## InGaN2 (I-42d)
DFT-r2SCAN results
m_e* (DOS): 0.090 m0
effective DOS N_c (T = 300 K): 6.8e+17 cm^-3
energy separation to the next conduction band: 2.53 eV
effective mass of a hole (m*_h): 0.94 m0
m_dh*: 1.5 m0
N_V (300 K): 4.8e+19 cm^-3

## Na3PdCr2S6 (C2/m)
DFT-r2SCAN results
m_e* (DOS): 6.2 m0
effective DOS N_c (T = 300 K): 3.8e+20 cm^-3
energy of the next same-spin conduction band above the lowest conduction band: 0.11 eV
effective mass of a hole (m*_h): 1.7 m0
m_dh*: 2.7 m0
N_V (300 K): 1.1e+20 cm^-3